{"compound": "Na2CrHfS4", "space_group": "P2/m", "method": "DFT (r2SCAN)", "formation energy [eV/atom]": -1.48}
{"compound": "hexagonal In4Mg7", "space_group": "P-6m2, No. 187", "method": "DFT (r2SCAN)", "formation energy [eV/atom]": -0.12}
{"compound": "C10H10Cl2N2O4", "space_group": "P21/c", "method": "r2SCAN+rVV10", "formation energy [eV/atom]": -0.40}
{"compound": "Sr2Ca6IrPt", "space_group": "Fm-3m", "method": "DFT (r2SCAN)", "formation energy [eV/atom]": -0.34}
{"compound": "cubic GaAgSc2", "space_group": "Fm-3m, No. 225", "method": "DFT (r2SCAN)", "formation energy [eV/atom]": -0.49}
{"compound": "orthorhombic ZrZnSr2S5", "space_group": "Cmc21, No. 36", "method": "DFT (r2SCAN)", "formation energy [eV/atom]": -1.91}
{"compound": "CaYAu6", "space_group": "C2/m", "method": "DFT (r2SCAN)", "formation energy [eV/atom]": -0.64}
{"compound": "tetragonal In2Sc2La2O", "space_group": "I4/mmm, No. 139", "method": "DFT (r2SCAN)", "formation energy [eV/atom]": -1.36}
{"compound": "triclinic Li3NiB2O6", "space_group": "P-1, No. 2", "method": "r2SCAN+U", "formation energy [eV/atom]": -2.18}
{"compound": "Pd6AuSb", "space_group": "P-6m2", "method": "DFT (r2SCAN)", "formation energy [eV/atom]": -0.25}
{"compound": "TiCo6P4", "space_group": "P-6m2", "method": "DFT (r2SCAN)", "formation energy [eV/atom]": -0.62}
{"compound": "V3MoRu2", "space_group": "Cmmm", "method": "DFT (r2SCAN)", "formation energy [eV/atom]": -0.31}
{"compound": "monoclinic Nb2Ti", "space_group": "C2/m, No. 12", "method": "DFT (r2SCAN)", "formation energy [eV/atom]": 0.05}
{"compound": "La4FeAl", "space_group": "P-1", "method": "DFT (r2SCAN)", "formation energy [eV/atom]": -0.05}
{"compound": "Mn4CoRu3", "space_group": "P4/mmm", "method": "DFT (r2SCAN)", "formation energy [eV/atom]": -0.12}
{"compound": "orthorhombic ZnIr2RuMg2Y3", "space_group": "Amm2, No. 38", "method": "DFT (r2SCAN)", "formation energy [eV/atom]": -0.56}
{"compound": "UPH", "space_group": "P-6m2", "method": "DFT (r2SCAN)", "formation energy [eV/atom]": -0.94}
{"compound": "monoclinic Pt9Co4Ti11", "space_group": "P2/m, No. 10", "method": "DFT (r2SCAN)", "formation energy [eV/atom]": -0.80}
{"compound": "Sc3Cu4", "space_group": "I4/mmm", "method": "DFT (r2SCAN)", "formation energy [eV/atom]": -0.19}
{"compound": "monoclinic RhIBr2", "space_group": "C2/m, No. 12", "method": "r2SCAN+rVV10", "formation energy [eV/atom]": -0.49}
{"compound": "YbUSi2O7", "space_group": "C2", "method": "r2SCAN+U", "formation energy [eV/atom]": -3.36}
{"compound": "FeSe", "space_group": "P2/c", "method": "r2SCAN+rVV10", "formation energy [eV/atom]": -0.35, "experiment": "FeSe (P4/nmm): formation enthalpy -75.3 kJ/mol, or -0.39 eV/atom (298 K)"}
{"compound": "hexagonal Al2Pd4ZrLa", "space_group": "P-6m2, No. 187", "method": "DFT (r2SCAN)", "formation energy [eV/atom]": -0.85}
{"compound": "tetragonal Au2AgCu", "space_group": "I4/mmm, No. 139", "method": "DFT (r2SCAN)", "formation energy [eV/atom]": -0.02}